## amorphous InGaZnO₄ cooled from the melt at 270 K/ps, In atom (bonded to 6 O at 2.12 to 2.32 Å), quenched sample no. 8, free of defects
r2SCAN results
remark: such values missed their lab check, which had only other elements; a learned potential made the glass; the sign means little, as η is near 1
indium-115 quadrupolar coupling C_Q: -87 MHz
electric-field-gradient (EFG) asymmetry η: 0.95